HSE06 hybrid DFT gives a neutral C vacancy (next to 3 Si) in Sn2Si4C3Ge3 (P1) (24-atom cell) a density of states within about 0.4 eV of the Fermi level of 0.146 states/eV per atom.

BEEF-vdW predicts that I substituting for Te in Nb3Te2 (I4/mmm) (1 in 10) has a density of states within about 0.4 eV of the Fermi level of 0.585 states/eV per atom.

r2SCAN meta-GGA gives Te-site Sb (SbTe) (site 1 of 4) in HfZr2Se2Te4 (P1) (substituted fraction x = 1/16) a density of states within about 0.4 eV of the Fermi level of 0.196 states/eV per atom.

SOGGA11 predicts that a neutral F interstitial defect (F_i) in tantalum tungsten tin sulfide (TaW2SnS8) (Imm2) (supercell size: 24 atoms) (remark: doubtful: the cells may differ in a second way, such as a distortion that only some of them made, so their differences needn't come from the stated change) has a density of states within about 0.4 eV of the Fermi level of 0.104 states/eV per atom.

HSE06 hybrid DFT predicts that a neutral Sr vacancy in BaSrPdAg (F-43m) (32-atom cell) has a density of states within about 0.4 eV of the Fermi level of 0.403 states/eV per atom.

SCAN gives GeP2 (Pa-3) a density of states within about 0.4 eV of the Fermi level of 0.246 states/eV per atom.

optB88-vdW predicts that Sn-site Hf (HfSn) in titanium tin selenide (TiSnSe4) (P-1) (substituted fraction x = 1/4) (remark: doubtful: the cells may differ in a second way, such as a distortion that only some of them made, so their differences needn't come from the stated change) has a density of states within about 0.4 eV of the Fermi level of 0.305 states/eV per atom.

MS0 gives SrMg6Al2 (P4/mmm) a density of states within about 0.4 eV of the Fermi level of 0.383 states/eV per atom.

HSE06 hybrid DFT predicts that V5Ga2Si (I4/mcm) has a density of states within about 0.4 eV of the Fermi level of 0.396 states/eV per atom, a shear modulus (Hill average) of 93.31 GPa, a Young's modulus (Hill average) of 240.6 GPa, an elastic constant C11 of 373.5 GPa, an elastic constant C12 of 80.49 GPa and an elastic constant C13 of 125.8 GPa.

r2SCAN meta-GGA predicts that Bi-site Sn (SnBi) (9-fold site) in strontium bismuth oxide (Sr5Bi3O) (Fmmm) (substituted fraction x = 1/12) has a density of states within about 0.4 eV of the Fermi level of 0.171 states/eV per atom.

HSEsol predicts that a neutral Ru vacancy defect (VRu) (site 2 of 3) in Ti2Ru3Ir3Al4 intermetallic (Imm2) (supercell size: 24 atoms) has a density of states within about 0.4 eV of the Fermi level of 0.142 states/eV per atom.

r2SCAN meta-GGA gives Al4Ni3Ag (P-4m2) a density of states within about 0.4 eV of the Fermi level of 0.332 states/eV per atom.

optPBE-vdW gives Ni2Cu2Al3 intermetallic (I4mm) a density of states within about 0.4 eV of the Fermi level of 0.341 states/eV per atom.

DFT-LDA gives PtCoO2 delafossite a density of states within about 0.4 eV of the Fermi level of 0.302 states/eV per atom.

r2SCAN meta-GGA gives yttrium cobalt tin germanide (YCo4Sn2Ge4) (I-42m) a density of states within about 0.4 eV of the Fermi level of 0.455 states/eV per atom.

r2SCAN+D3(BJ)-ATM gives Pt5Se8Te2 (P-3m1) a density of states within about 0.4 eV of the Fermi level of 0.267 states/eV per atom.

r2SCAN meta-GGA gives Ag2CuSbS4 (I-42m) (remark: doubtful: the average over energy may be far from the value at the Fermi level itself, and can even change the other way) a density of states within about 0.4 eV of the Fermi level of 0.179 states/eV per atom.

r2SCAN meta-GGA predicts that Pt9InSn2 intermetallic (P4/mmm) has a density of states within about 0.4 eV of the Fermi level of 0.443 states/eV per atom.

OFR2 gives Ge substituting for Al in MoRu3Al2 (P4/mmm) (1 in 8) a density of states within about 0.4 eV of the Fermi level of 0.581 states/eV per atom.

r2SCAN meta-GGA predicts that Sr4Zn (I4/mmm) has a density of states within about 0.4 eV of the Fermi level of 1.038 states/eV per atom.

rev-vdW-DF2 gives a neutral Mg vacancy defect (VMg) in Mg2Pt3Pd8 intermetallic (P-1) (supercell size: 26 atoms) a density of states within about 0.4 eV of the Fermi level of 1.203 states/eV per atom.

DFT-LDA predicts that CrAl3 intermetallic (I4/mmm) has a density of states within about 0.4 eV of the Fermi level of 0.514 states/eV per atom and a largest spin moment on one atom of 1.675 μB.

DFT (PBEsol) gives Cd substituting for Al in Mg3Ag4Al (R-3m) (1 in 4) a density of states within about 0.4 eV of the Fermi level of 0.270 states/eV per atom.

optB88-vdW gives neutral antisite Cu on the Ta sublattice (CuTa) (14-fold site) in Ta4Cu3 intermetallic (P6/mmm) (supercell size: 28 atoms) a density of states within about 0.4 eV of the Fermi level of 0.843 states/eV per atom.

MGGAC predicts that vanadium-site W (W_V) in Nb2V3Al intermetallic (R-3m) (substituted fraction x = 1/12) has a density of states within about 0.4 eV of the Fermi level of 0.989 states/eV per atom.

AM05 predicts that Sr-site Ca (CaSr) (next to 6 P and 8 Pd) in strontium palladium phosphide (Sr2Pd3P3) (Immm) (25% Ca doping) has a density of states within about 0.4 eV of the Fermi level of 0.375 states/eV per atom.

HSE06 hybrid DFT predicts that a neutral Sn vacancy defect (VSn) in magnesium copper tin telluride (MgCu2SnTe4) (P-42m) (supercell size: 32 atoms) has a density of states within about 0.4 eV of the Fermi level of 0.376 states/eV per atom.

HSE06 hybrid DFT gives a neutral Hf vacancy defect (VHf) in HfPtSe2Te2 (P-3m1) (supercell size: 24 atoms) a density of states within about 0.4 eV of the Fermi level of 0.317 states/eV per atom.

optB88-vdW gives neutral antisite W on the Mo sublattice (WMo) (site 2 of 2) in niobium tungsten molybdenum selenide (NbWMo2Se8) (Cm) (supercell size: 24 atoms) a density of states within about 0.4 eV of the Fermi level of 0.338 states/eV per atom.

DFT (PBEsol) gives neutral antisite Ni on the Fe sublattice (NiFe) (site 2 of 2) in FePtNi2 intermetallic (I4/mmm) (supercell size: 48 atoms) a density of states within about 0.4 eV of the Fermi level of 0.974 states/eV per atom, a spin polarisation near the Fermi level of -46.82 %, a net spin moment of the cell of 53.6 μB and a largest spin moment on one atom of 3.026 μB.

DFT (PBEsol) gives a neutral Fe vacancy defect (VFe) (next to 8 Fe) in Fe6AlSn intermetallic (P4/mmm) (supercell size: 32 atoms) a density of states within about 0.4 eV of the Fermi level of 0.894 states/eV per atom, a spin polarisation near the Fermi level of -36.46 %, a net spin moment of the cell of 46.72 μB and a largest spin moment on one atom of 2.612 μB.

DFT (PBEsol) predicts that Hf-site Zr (ZrHf) in Hf2Mn3Ga intermetallic (R-3m) (substituted fraction x = 1/8) has a density of states within about 0.4 eV of the Fermi level of 1.116 states/eV per atom.